First-principles data

Formula, System, Method, Oxygen-hydrogen distance in the activated complex (bond being broken) [Å], "ν_imag of the transition state (magnitude, slab frozen) [1/cm]", q_Bader(ads) at the TS [e], ZPE correction to the forward barrier [eV]
dissociation of adsorbed CH3OH into adsorbed CH3O and H on Ru(10-15) with 1.8 preadsorbed Cp ligands per nm², 1.69 nm² cell, rev-vdW-DF2, 1.36, 1096, -0.35, -0.20
H2O* → OH* + H* on Mo(110) already carrying 3.6 × 10¹⁴ PF3/cm², 1.12 nm² cell, rev-vdW-DF2, 1.21, 1215, -0.30, -0.20